Calculated properties

| crystal | system | functional | remark | result |
|---|---|---|---|---|
| otherwise hydrogen-covered silicon (111) face | gain peak (mostly the Si-H stretch of SiH bonded to three Si) in the infrared difference spectrum (after less before, reacting groups only, field normal to the surface, 20 cm-1 line width) of the step BH3(g) → BH2* + H* (at two neighbouring top atoms (bare Si and bare Si)), 1.2 nm² cell | r2SCAN+rVV10 | the product may have lower forms | ω_harm 2149 1/cm |
| elementary step BH2OC(CF3)(CHC(CF3)(O))* → BH2* + hfac* over Ir(111) | hfac: hexafluoroacetylacetonate | RPBE//rev-vdW-DF2 | not checked against measurements; a bond is so stretched that an adsorbate may be little more than its pieces; a lower, chelated state may have been missed | reaction energy with each species adsorbed separately 0.35 eV |
| atomic Ta adsorbed on Si-terminated TaSi2(10-12) precovered with 5.2 Cl per nm² | 1.53 nm² cell | rev-vdW-DF2 | the surface itself rearranges | sum of net atomic Bader charges over the adsorbate 0.64 e; adsorption-induced work function change -0.09 eV; maximum harmonic vibrational wavenumber of the adsorbate 162 1/cm |
| Si-N cleavage reaction in the SiN_x wet etch by aqueous H3PO4 (model cluster SiF3-N(SiH3)2) | 2 further explicit waters, etchant at 1 mol/L, an alternative to the lowest path found, associative path | PBE0-D3(BJ)/SMD//B3LYP-D4 | this method missed its lab check; ωB97M-V's Si-N barriers are far below those from measured etch rates | Gibbs free energy barrier at 25 °C (largest rise from the reactants or any preceding minimum) 37.2 kJ mol⁻¹ |
| bare monoclinic HfO2(001) | surface Hf atom (bonded to 4 O, and to 2 O of the adsorbate; 0.8 Å below the adsorbate-free surface's top heavy atom) beside intact adsorbed Mo(CO)6, coverage 0.95 per nm² | r2SCAN on r2SCAN+rVV10 geometries | the surface is metastable, as it has a lower form; a bond of the surface opens; less sure, as electrons probably drifted into a level that the hole pulls down | net Bader charge of the core-ionized hafnium atom, core-hole charge included 2.72 e |
| amorphous indium gallium zinc oxide with an atomic ratio of In:Ga:Zn = 1:3:2 | Ga atom (neighbours O at 1.78, 1.83, 1.84 and 1.96 Å; nearest metal Ga at 2.79 Å; 3.25 Å from the defect) at an O vacancy (charge +2; the missing O was bonded to 3 Ga; nearest metals Ga at 1.9 Å, Ga at 2.1 Å, Ga at 2.4 Å, Ga at 3.3 Å and Ga at 3.3 Å) | DFT (r2SCAN) | such values missed their lab check; a learned potential made the glass; includes a lasting rearrangement of the glass | ⁷¹Ga QCC (C_Q) 31.0 MHz; quadrupolar asymmetry parameter ηQ 0.53 |
| Si0.5Ge0.5(100)-(2×1), with one Cl on each dimer atom | etch step (*Ge)2(*GeCl)SiCl + Cl(g) → (*Ge)(*GeCl)SiCl2 + *Ge• (Cl• breaking the Si-Ge back bond, from the Si side), at a site where one Si atom starts bonded to Cl at 2.04, Ge at 2.38, Ge at 2.39, Ge at 2.46 Å, 1.22 nm² cell | HSE06-D3(BJ)//r2SCAN+rVV10 | this method missed its lab check on barriers; one random arrangement of the alloy; semilocal DFT tends to lower or remove radicals' barriers; the saddle may be that of another motion; without the halogen atom's spin-orbit coupling | relative energy of the transition state, with the separated reactants as zero -0.23 eV |
| the aqueous cleavage of the Si-O bond of Si(OSiH3)3-OH (a cluster model of SiO2) by water (helped by NH4⁺) | 3 further explicit waters, etchant at 1 mol/L, associative path | ωB97M-V/SMD//B3LYP-D4 | this method missed its lab check; the change with temperature is unreliable | Gibbs free energy barrier at 80 °C (largest rise from the reactants or any preceding minimum) 105.3 kJ mol⁻¹; log10(k_Eyring/s⁻¹) per bond at 80 °C with 1 mol/L etchant -2.7 |
| gaseous SbOBr | name: bromooxoantimony | binary-encounter-Bethe (BEB) theory on G0W0 levels//ωB97X-D3(BJ) | not checked against measurements | total electron-impact ionization cross section at 100 eV 9.69 Å²; total electron-impact ionization cross section at 200 eV 7.46 Å²; total electron-impact ionization cross section at 500 eV 4.27 Å²; total electron-impact ionization cross section at 1000 eV 2.56 Å² |
| WO3 model cluster WO2(OH)-OWO2OH at the first transition state of its tungsten–oxygen bond cleavage by HF in aqueous medium | 1 further explicit water, etchant at 1 mol/L, a path on which the metal first binds the new group; at this point: W-F forms and H transfer | ωB97M-V/SMD//B3LYP-D4 | - | WBI(W–O_leaving) 0.74; intrinsic atomic orbital (IAO) charge on the W center 2.11 e; IAO atomic charge on the departing O atom -0.81 e; WBI(W–F, forming) 0.17 |
| hydroxylated rutile SnO2(110), with 4.7 terminal OH and 4.7 bridging OH per nm² | reaction O-H* + SiH3(NiPr2) → O-SiH3* + HNiPr2 (first ligand exchange), 1.29 nm² cell | r2SCAN+rVV10 | other bonds change too; sensitive to the slab's thickness | new Si-O bond length in the product 1.64 Å |
| surface reaction MoOCl3_ads → MoOCl2_ads + Cl_ads on Mo(110) with 10.7 × 10¹⁴ cm⁻² of preadsorbed O | 1.12 nm² cell | harmonic transition-state theory on RPBE//rev-vdW-DF2 | the layer has a lower arrangement that the search missed; the layer rearranges into a higher form than its reference, and a lower one may exist; may be too fast, as any rise to the separated fragments isn't counted | log10 of the reactive sticking probability at 300 °C, assuming no blocking by the layer -2.2 |